Relaxed structures from a DFT study of Al on S's site in free-standing monolayer 1T-HfS2

They can include metastable forms and reference structures, such as a clean host or a free molecule. Learned potentials proposed many of the starting structures, and made any amorphous part.

A slab (AlHf36S71, charge -1, net moment 2 μB), relaxed in rev-vdW-DF2:
108
Lattice="21.7761 0 0 -10.888 18.8586 0 0 0 19" pbc="T T F"
S 1.834 1.035 7.662
S 19.942 1.035 7.663
S 0 4.214 7.662
S 3.796 4.287 7.742
S 17.98 4.287 7.74
S 10.888 16.573 7.743
S 5.497 1.076 7.881
S 16.279 1.075 7.88
S -1.865 7.366 7.88
S 1.866 7.365 7.881
S 0 10.488 7.947
S -7.256 16.703 7.88
S 7.257 16.703 7.881
S -3.619 16.757 7.948
S 3.62 16.757 7.947
S 9.089 1.074 7.992
S 12.687 1.074 7.991
S 7.295 4.218 8.001
S 10.887 4.217 8.045
S 14.48 4.218 7.999
S 5.485 7.352 8.001
S 16.29 7.353 8
S -3.659 10.478 7.993
S 3.66 10.477 7.993
S 7.281 10.464 8.046
S 14.495 10.465 8.046
S -5.458 13.594 7.993
S -1.82 13.617 7.981
S 1.821 13.616 7.981
S 5.459 13.593 7.992
S 9.079 13.575 8.001
S 12.697 13.575 8.001
S 0 16.77 7.981
S 9.086 7.342 8.077
S 12.689 7.342 8.077
S 10.888 10.462 8.078
Hf 1.976 3.235 8.888
Hf 19.802 3.235 8.889
Hf 10.888 18.677 8.893
Hf 0 6.308 9.214
Hf -7.239 18.848 9.213
Hf 7.24 18.848 9.214
Hf 5.502 3.139 9.39
Hf 16.274 3.14 9.387
Hf -3.655 6.338 9.387
Hf 3.655 6.338 9.391
Hf -1.81 9.443 9.393
Hf 1.809 9.443 9.392
Hf -3.623 12.576 9.445
Hf 0 12.578 9.432
Hf 3.623 12.576 9.445
Hf -9.041 15.668 9.389
Hf -5.429 15.713 9.393
Hf -1.809 15.712 9.432
Hf 1.81 15.713 9.431
Hf 5.43 15.713 9.391
Hf 9.041 15.668 9.389
Hf -3.62 18.847 9.393
Hf 3.62 18.848 9.391
Hf 0 18.852 9.444
Hf 9.09 3.143 9.484
Hf 12.686 3.143 9.484
Hf 7.272 6.294 9.511
Hf 10.888 6.292 9.546
Hf 14.504 6.294 9.511
Hf -5.452 9.444 9.485
Hf 5.452 9.444 9.485
Hf 9.078 9.427 9.546
Hf 12.698 9.427 9.546
Hf -7.25 12.558 9.486
Hf 7.25 12.558 9.485
Hf 10.888 12.557 9.512
S 3.435 2.123 10.627
S 18.34 2.124 10.627
S -1.743 5.056 10.626
S 1.741 5.055 10.628
S -9.194 17.965 10.628
S 9.194 17.965 10.629
S 0 8.287 10.788
S -5.525 17.858 10.788
S 5.525 17.858 10.788
S 7.204 2.08 10.886
S 10.888 2.076 10.934
S 14.573 2.08 10.884
S 5.384 5.204 10.867
S 16.392 5.204 10.864
S -3.589 8.341 10.885
S 3.588 8.342 10.886
S -5.428 11.534 10.936
S -1.806 11.501 10.882
S 1.807 11.501 10.882
S 5.428 11.534 10.935
S -7.273 14.724 10.886
S -3.645 14.687 10.882
S 0.001 14.668 10.894
S 3.646 14.687 10.882
S 7.273 14.724 10.885
S 10.888 14.737 10.866
S -1.838 17.816 10.882
S 1.84 17.816 10.881
S 9.055 5.218 10.97
S 12.721 5.218 10.969
S 7.232 8.376 10.97
S 10.888 8.381 11.01
S 14.544 8.375 10.97
S 9.064 11.551 10.97
S 12.711 11.551 10.971
Al 0 2.093 11.338
